Compound, Symmetry, Method, Result
CaMg₂Sb₂, P-3m1, DFT (r2SCAN), calculated least direct gap 2.01 eV
LaTh₂, I4/mmm, DFT (r2SCAN), density 10.05 g/cm³; energy above competing phases 40 meV/atom; cohesive energy 5.23 eV/atom; states at Fermi level 1.51 per eV per atom